Simulation summary

tetragonal Ru$_{2}$Al$_{3}$ in I4/mmm, No. 139
functional: PBEsol
minimum eigenvalue of the electron-phonon resistivity tensor ρ$_{e}$-ph at 300 K: 6.81 micro-ohm cm
electrical resistivity anisotropy ratio (max/min): 3.25
phonon-limited electrical resistivity at 77 K from the Ziman formula: 1.01 micro-ohm cm
temperature coefficient of the phonon-limited resistivity at 300 K: 0.394 % per K
τ$_{Drude}$(300 K): 29.7 fs
unscreened plasma energy ħω_p calculated with the PBEsol functional: 4.32 eV

Zr6CoBi2 in P-62m
functional: r²SCAN
bulk modulus B: 113 GPa

MAB phase Mn2AlB2 in Cmmm, double counting: fixed, kelvin: 600, wavelength: 532
functional: r2SCAN+DMFT at 600 K with a fixed double counting, paramagnetic, from the conductivity under 0.5 eV
plasma energy ħω_p from σ$_{1}$(ω) below 0.5 eV in dynamical mean-field theory: 2.66 eV

hexagonal Zr$_{2}$Co$_{3}$Ga in P6$_{3}$/mmc, No. 194, compare: mixture
functional: LDA
LDA equilibrium volume: 13.43 Å3/atom
formation energy in the local density approximation: -0.517 eV per atom
LDA max. site moment: 0.00 μB